Calculated properties

a free-standing (001) film of 7 cation layers cut from polar orthorhombic (Pca21) Hf0.5Zr0.5O2, polar axis c, Hf and Zr in alternate planes, bare, faces named by its polarization as cut by PBEsol on r²SCAN+rVV10 geometries (remark: not checked against measurements; the film left that phase as it relaxed, and what it became depends on the search) → surface excess energy per unit area relative to the parent crystal, averaged over both sides 1.405 J/m², relative energy with the bulk monoclinic (P21/c) phase set to zero 387.0 meV per cation, difference in vacuum energy level, positively poled face minus negatively poled face 0.06 eV